Computed values

## Sr7Nb6O21 (R-3)
r²SCAN results
electron occupation of the 4d subshell per niobium atom: 2.7
centre of gravity of the occupied Nb 4d states with respect to the Fermi energy: -6.40 eV
electron occupation of the 2p subshell per oxygen atom: 5.0
centre of gravity of the occupied O 2p states with respect to the Fermi energy: -5.30 eV

## Mg5IrAu2 (Pbam)
r²SCAN results
volume: 17.4 Å³ per atom

## ScAgGe (P-62m)
HSE results
theoretical bandgap: 0.00 eV

## ScCoAsH (P4/nmm)
r²SCAN results
shortest Sc–H bond length: 2.17 Å
shortest Co–As bond length: 2.30 Å

## Ir2NiSi (I4/mcm)
r²SCAN results
bulk modulus K: 276 GPa

## ScCoAl2 (Cmcm)
r²SCAN results
volume: 15.7 Å³ per atom

## Sm3Co11B4 (P6/mmm)
r²SCAN results
crystal density: 8.76 g/cm^3

## Fe3Ni2Pd3 (Pmmm)
r²SCAN results
resistivity × MFP, worst axis: 13.0 ×10⁻¹⁶ Ω m²
spin polarization of the current: 62 %

## HfOSe (P213)
HSE results
theoretical smallest direct band-gap energy Eg,dir: 4.16 eV
theoretical electronic band gap Eg with SOC included: 3.19 eV
theoretical min. direct gap (incl. SOC): 3.92 eV

## Sr2IrAl2 (R-3m)
r²SCAN results
reflectivity for light of wavelength 450 nm: 36 %
reflectivity for light of wavelength 550 nm: 50 %
reflectivity for light of wavelength 633 nm: 54 %
reflectivity for light of wavelength 650 nm: 55 %

## Au3In2Sn (P21/m)
r²SCAN results
EFG Vzz (Sn): 4.07 ×10²¹ V/m²
Sn-site field-gradient asymmetry parameter: 0.34

## VGaAl2 (I-4m2)
r²SCAN results
remark: metallic, and in good metals electrons carry most of the heat
B/G: 1.24
speed of longitudinal sound waves: 7.37 km/s
S-wave velocity VS: 4.59 km/s
average sound velocity: 5.06 km/s
ΘD: 621 K
minimum lattice thermal conductivity κ_min: 1.6 W m-1 K-1

## HgZrI4 (C2/c)
r2SCAN+rVV10 results
theoretical bandgap: 1.51 eV

## Rb3CaNi2F9 (P-3m1)
r2SCAN+U results
me* (∥ ab): 17 m_0

## Mg4Pd4Si3 (C2/c)
r²SCAN results
resistivity × MFP, worst axis: 34.6 ×10⁻¹⁶ Ω m²

## Rb2ErTmSe4 (P2/m)
r2SCAN+rVV10 shifted to the HSE06 gap results
static refractive index n(0): 2.27
optical dielectric constant: 5.14
real refractive index (589 nm): 2.40
birefringence in the long-wavelength limit: 0.098
birefringence at 589 nm: 0.135
direct absorption edge (α = 1 μm⁻¹): 3.58 eV